DFT results

| compound | system | theory | remark | E_vac(with adsorbate) − E_vac(without adsorbate) [eV] |
|---|---|---|---|---|
| α-cristobalite SiO2(101) with 4.9 single silanols per nm² | adsorbed product of the step O-AlMe(OiPr)* + H → O-AlMe(OCMe2)* + H2 (earlier: AlMe2(OiPr) monomer binds at O-H and loses Me as CH4), coverage 0.61 per nm² | r²SCAN on r²SCAN+rVV10 geometries | the product may have lower forms | -0.08 |